Computed values

| Crystal | System | Method | Remark | Result |
|---|---|---|---|---|
| amorphous In-Ga-Zn oxide (In:Ga:Zn = 3:1:2) | In atom (with a share of the trapped electrons; neighbours O at 2.11, 2.15, 2.16, 2.28 and 2.41 Å; nearest metal In at 2.98 Å; 2.26 Å from the defect) at an O vacancy holding one H (charge -1; as H on metal; the missing O was bonded to 4 In; nearest metals In at 1.9 Å, In at 2.0 Å, In at 2.3 Å, In at 2.3 Å and Ga at 3.5 Å) | HSE06 ΔSCF on r²SCAN geometries | not checked against measurements; a learned potential made the glass; metals trap two of the electrons, and in HSE06 such forms are almost never as stable as charge +1; without the cell's charged background, about 0.2 eV higher per unit of positive charge | In 3d XPS binding energy shift vs. the mean over In atoms in the defect-free film -0.23 eV |
| amorphous form of In$_2$O$_3$ | In atom (neighbours O at 2.14, 2.14, 2.15, 2.20, 2.24 and 2.41 Å; nearest metal In at 3.34 Å), defect-free, melt-quenched sample 4 | LAK ΔSCF on r²SCAN geometries | not checked against measurements; a learned potential made the glass | In 3d XPS binding energy shift vs. the mean over In atoms in the defect-free film -0.14 eV |
| a-InGaZnO (In:Ga:Zn = 1:1:2) | In atom (with a share of the trapped electrons; neighbours O at 2.10, 2.21, 2.22 and 2.64 Å; nearest metal Zn at 2.60 Å; 1.75 Å from the defect) at an O vacancy holding one H (charge -1; as H on metal; the missing O was bonded to 2 Ga and 1 Zn; nearest metals In at 1.8 Å, Zn at 2.1 Å, Ga at 2.7 Å, In at 3.0 Å and Ga at 3.1 Å) | LAK ΔSCF on r²SCAN geometries | not checked against measurements; a learned potential made the glass; it may ionize in a larger cell; metals trap two of the electrons, and in HSE06 such forms are almost never as stable as charge +1; without the cell's charged background, about 0.2 eV higher per unit of positive charge | In 3d XPS binding energy shift vs. the mean over In atoms in the defect-free film -0.65 eV |
| amorphous In-Ga-O with In:Ga = 1:1 | In atom (neighbours O at 2.09, 2.14, 2.14, 2.18 and 2.24 Å; nearest metal In at 3.05 Å; 2.13 Å from the defect) at an O vacancy (charge +2; the missing O was bonded to 2 In and 1 Ga; nearest metals In at 2.1 Å, Ga at 2.5 Å, In at 2.6 Å, In at 3.2 Å and In at 3.3 Å) | LAK ΔSCF on r²SCAN geometries | not checked against measurements; a learned potential made the glass; includes a lasting rearrangement of the glass; without the cell's charged background, about 0.2 eV higher per unit of positive charge | In 3d XPS binding energy shift vs. the mean over In atoms in the defect-free film 0.48 eV |
| amorphous In-Ga-O with In:Ga = 3:1 | In atom (neighbours O at 2.11, 2.13, 2.14, 2.18, 2.22 and 2.28 Å; nearest metal In at 3.16 Å; 2.71 Å from the defect) at interstitial H (charge +1; as a hydroxyl; nearest metals In at 2.4 Å, Ga at 2.7 Å, In at 2.7 Å, In at 2.8 Å and In at 2.9 Å) | r²SCAN ΔSCF | not checked against measurements; a learned potential made the glass; without the cell's charged background, about 0.2 eV higher per unit of positive charge | In 3d XPS binding energy shift vs. the mean over In atoms in the defect-free film -0.08 eV |
| amorphous InGaZnO4 of low density (5.24 g/cm³) | In atom (neighbours O at 2.07, 2.14, 2.16, 2.20, 2.28 and 2.60 Å; nearest metal Ga at 2.88 Å; 3.92 Å from the defect) at an O vacancy (charge +2; the missing O was bonded to 1 In, 1 Ga and 1 Zn; nearest metals Zn at 2.2 Å, Ga at 3.0 Å, Zn at 3.4 Å, In at 3.4 Å and Zn at 3.4 Å) | LAK ΔSCF on r²SCAN geometries | not checked against measurements; a learned potential made the glass; the structure isn't a minimum in HSE06; includes a lasting rearrangement of the glass; without the cell's charged background, about 0.2 eV higher per unit of positive charge | In 3d XPS binding energy shift vs. the mean over In atoms in the defect-free film 0.39 eV |
| a-InGaZnO (In:Ga:Zn = 4:1:1) | In atom (neighbours O at 2.06, 2.07, 2.10, 2.18, 2.29 and 2.54 Å; nearest metal Zn at 3.07 Å), defect-free, melt-quenched sample 1 | r²SCAN ΔSCF | not checked against measurements; a learned potential made the glass | In 3d XPS binding energy shift vs. the mean over In atoms in the defect-free film -0.07 eV |
| amorphous In-Zn-O with In:Zn = 1:2 | In atom (with a share of the trapped electrons; neighbours O at 2.07, 2.18 and 2.22 Å; nearest metal In at 2.84 Å; 1.69 Å from the defect) at an O vacancy (charge 0; the missing O was bonded to 4 In; nearest metals In at 1.7 Å, In at 1.8 Å, In at 2.5 Å, Zn at 2.9 Å and In at 2.9 Å) | r²SCAN ΔSCF | not checked against measurements; a learned potential made the glass; includes a lasting rearrangement of the glass | In 3d XPS binding energy shift vs. the mean over In atoms in the defect-free film -0.14 eV |
| amorphous In-Ga-Zn oxide (In:Ga:Zn = 10:1:1) | In atom (neighbours O at 2.05, 2.09 and 2.09 Å; H at 1.85 and 2.01 Å; nearest metal In at 3.36 Å; 1.66 Å from the defect) at an O vacancy holding two H (charge 0; as two H on metals; the missing O was bonded to 3 In; nearest metals In at 1.7 Å, In at 2.3 Å, In at 2.3 Å, In at 3.1 Å and In at 3.6 Å) | HSE06 ΔSCF on r²SCAN geometries | not checked against measurements; a learned potential made the glass | In 3d XPS binding energy shift vs. the mean over In atoms in the defect-free film 0.34 eV |
| a-InGaZnO (In:Ga:Zn = 2:1:1) | In atom (neighbours O at 2.10, 2.11, 2.16, 2.24, 2.24 and 2.42 Å; nearest metal Zn at 3.26 Å), defect-free, melt-quenched sample 6 | HSE06 ΔSCF on r²SCAN geometries | not checked against measurements; a learned potential made the glass | In 3d XPS binding energy shift vs. the mean over In atoms in the defect-free film -0.38 eV |
| a-InGaZnO (In:Ga:Zn = 4:2:3) | In atom (neighbours O at 2.15, 2.17, 2.27, 2.28 and 2.31 Å; H at 1.80 Å; nearest metal In at 3.04 Å; 1.8 Å from the defect) at interstitial H (charge -1; as H on metal; nearest metals In at 1.8 Å, Zn at 2.3 Å, In at 2.8 Å, Zn at 3.0 Å and Zn at 3.1 Å) | r²SCAN ΔSCF | not checked against measurements; a learned potential made the glass; usually not the lowest form at this charge; without the cell's charged background, about 0.2 eV higher per unit of positive charge | In 3d XPS binding energy shift vs. the mean over In atoms in the defect-free film -0.11 eV |
| amorphous In-Ga-Zn oxide (In:Ga:Zn = 2:2:1) | In atom (with a share of the trapped electrons; neighbours O at 2.22, 2.23 and 2.26 Å; nearest metal Ga at 2.85 Å; 4.18 Å from the defect) at interstitial H (charge -1; as a hydroxyl; nearest metals Ga at 2.5 Å, In at 2.7 Å, Ga at 3.2 Å, In at 3.2 Å and Ga at 3.5 Å) | LAK ΔSCF on r²SCAN geometries | not checked against measurements; a learned potential made the glass; it may ionize in a larger cell; metals trap two of the electrons, and in HSE06 such forms are almost never as stable as charge +1; includes a lasting rearrangement of the glass; without the cell's charged background, about 0.2 eV higher per unit of positive charge | In 3d XPS binding energy shift vs. the mean over In atoms in the defect-free film -0.59 eV |
| amorphous In-Ga-Zn oxide (In:Ga:Zn = 1:3:2) | In atom (neighbours O at 2.07, 2.09, 2.14, 2.24 and 2.29 Å; nearest metal Zn at 3.02 Å), defect-free, quenched sample 5 | LAK ΔSCF on r²SCAN geometries | not checked against measurements; a learned potential made the glass | In 3d XPS binding energy shift vs. the mean over In atoms in the defect-free film -0.25 eV |
| amorphous In-Zn oxide (In:Zn = 2:1) | In atom (with a share of the trapped electrons; neighbours O at 2.05, 2.18, 2.19 and 2.30 Å; nearest metal In at 2.83 Å; 2.03 Å from the defect) at an O vacancy (charge 0; the missing O was bonded to 3 In; nearest metals In at 1.6 Å, In at 2.0 Å, In at 2.3 Å, In at 3.6 Å and In at 3.6 Å) | LAK ΔSCF on r²SCAN geometries | not checked against measurements; a learned potential made the glass; it may ionize in a larger cell | In 3d XPS binding energy shift vs. the mean over In atoms in the defect-free film -0.42 eV |
| amorphous In-Ga-O with In:Ga = 2:1 | In atom (neighbours O at 2.10, 2.14, 2.17, 2.19, 2.22 and 2.46 Å; nearest metal In at 3.15 Å; 2.83 Å from the defect) at interstitial H (charge +1; as a hydroxyl; nearest metals Ga at 2.5 Å, Ga at 2.6 Å, In at 2.7 Å, In at 2.8 Å and In at 2.9 Å) | HSE06 ΔSCF on r²SCAN geometries | not checked against measurements; a learned potential made the glass; without the cell's charged background, about 0.2 eV higher per unit of positive charge | In 3d XPS binding energy shift vs. the mean over In atoms in the defect-free film 0.37 eV |
| Al$_2$O$_3$ on the As-terminated (001) face of In$_{0.5}$Ga$_{0.5}$As | In atom (bonded to 1 O at 2.25 Å and 3 As at 2.59 to 2.65 Å; bonded to the added O; 5.5 Å into the In0.5Ga0.5As from the interface) at O on As's site with added H (charge 0; 4.4 Å into the In0.5Ga0.5As from the interface) in a stack | PBEsol ΔSCF on HSE06 geometries | atoms' shifts narrowly missed their lab check; one small model of the interface; the alloy is an ordered stand-in | In 3d core-level shift relative to the same atom in the defect-free structure 0.25 eV; initial-state In 3d binding energy shift relative to the same atom in the defect-free structure 0.14 eV; screening part of the defect-induced In 3d core-level shift (same atom, with vs. without the defect) 0.11 eV |
| amorphous In-Ga-O with In:Ga = 1:2 | In atom (with a share of the trapped electrons; neighbours O at 2.10, 2.14, 2.39 and 2.49 Å; nearest metal Ga at 2.75 Å; 1.9 Å from the defect) at an O vacancy (charge 0; the missing O was bonded to 2 In and 1 Ga; nearest metals Ga at 1.6 Å, In at 1.9 Å, In at 2.4 Å, Ga at 3.0 Å and Ga at 3.4 Å) | LAK ΔSCF on r²SCAN geometries | not checked against measurements; a learned potential made the glass | In 3d XPS binding energy shift vs. the mean over In atoms in the defect-free film -0.30 eV |
| amorphous SiO$_2$ on an amorphous InGaZnO$_4$ substrate | In atom (bonded to 5 O at 2.02 to 2.25 Å; 2.6 Å from the defect's centre; 1.0 Å into the amorphous InGaZnO4 from the interface) at an O vacancy with added H (charge +2; spin moment 1 μB; 1.4 Å into the amorphous InGaZnO4 from the interface) in a stack | r²SCAN ΔSCF on HSE06 geometries | atoms' shifts narrowly missed their lab check; one small model of the interface; the mean of any spin-split line; includes a wider rearrangement of the stack; atoms move off their sites; the passivant doesn't stay bonded at the defect | In 3d binding energy shift relative to the average inside the defect-free amorphous InGaZnO$_4$ 1.13 eV |
| amorphous Al$_2$O$_3$ on cubic bixbyite In$_2$O$_3$(001) | In atom (bonded to 6 O at 2.17 to 2.20 Å; 6.2 Å into the bixbyite In2O3 from the interface) in a stack | PBEsol ΔSCF on HSE06 geometries | atoms' shifts narrowly missed their lab check; one small model of the interface | core-level In 3d binding-energy shift (relative to the mean line inside the bixbyite In2O3) -0.05 eV; initial-state part of the In 3d shift (relative to the mean line inside the bixbyite In2O3) -0.06 eV; final-state (screening) part of the In 3d shift (relative to the mean line inside the bixbyite In2O3) 0.01 eV |
| a-InGaZnO (In:Ga:Zn = 1:2:1) | In atom (with a share of the trapped electrons; neighbours O at 2.12, 2.17, 2.26 and 2.28 Å; nearest metal Ga at 2.64 Å; 1.74 Å from the defect) at an O vacancy (charge 0; the missing O was bonded to 1 In and 2 Ga; nearest metals Ga at 1.4 Å, In at 1.7 Å, Ga at 2.9 Å, Zn at 3.3 Å and Ga at 3.4 Å) | LAK ΔSCF on r²SCAN geometries | not checked against measurements; a learned potential made the glass | In 3d XPS binding energy shift vs. the mean over In atoms in the defect-free film -0.56 eV |
| a-InGaZnO (In:Ga:Zn = 3:1:1) | In atom (neighbours O at 2.03, 2.04, 2.08 and 2.12 Å; nearest metal In at 3.22 Å; 2.35 Å from the defect) at an O vacancy (charge +2; the missing O was bonded to 4 In; nearest metals In at 2.4 Å, Ga at 2.4 Å, In at 2.6 Å, In at 2.7 Å and In at 2.7 Å) | r²SCAN ΔSCF | not checked against measurements; a learned potential made the glass; the structure isn't a minimum in HSE06; without the cell's charged background, about 0.2 eV higher per unit of positive charge | In 3d XPS binding energy shift vs. the mean over In atoms in the defect-free film 0.78 eV |
| a-InGaZnO (In:Ga:Zn = 5:1:6) | In atom (with a share of the trapped electrons; neighbours O at 2.10, 2.16 and 2.23 Å; nearest metal Zn at 2.56 Å; 3.57 Å from the defect) at interstitial H (charge -1; as a hydroxyl; nearest metals In at 2.2 Å, Zn at 2.4 Å, Zn at 2.5 Å, In at 2.5 Å and In at 2.9 Å) | HSE06 ΔSCF on r²SCAN geometries | not checked against measurements; a learned potential made the glass; metals trap two of the electrons, and in HSE06 such forms are almost never as stable as charge +1; includes a lasting rearrangement of the glass; without the cell's charged background, about 0.2 eV higher per unit of positive charge | In 3d XPS binding energy shift vs. the mean over In atoms in the defect-free film -0.51 eV |